We ran r2SCAN+rVV10 on GaN (space group Fmm2) (at 1.5 GPa) and found that its relative enthalpy ΔH vs. the P63/mmc polymorph is -66.86 meV/atom.